Simulation summary

We ran r2SCAN on ordered MnCoGa0.5Al1.5 in C2/m and found that its density ρ is 6.20 g/cm^3, its ΔE vs. competing phases is 80 meV/atom, its cohesive energy (E_coh) is 4.02 eV per atom and its DOS at EF is 0.22 per eV per atom.